Simulation summary

Calculations on BaPtAl3 (I4mm, no. 107) with r2SCAN yield a volume of 22 Å³ per atom.
With G0W0 with spin-orbit coupling, we obtain for LuInSe2 (R-3m, no. 166) a calculated band gap of 1.3 eV.
Calculations on Sr2YBiO6 (Fm-3m, no. 225) with HSE06 yield a calculated least direct gap of 4.06 eV.
With r2SCAN+rVV10, we obtain for Na2TiF6 (P321) a formation energy of -3.5 eV per atom.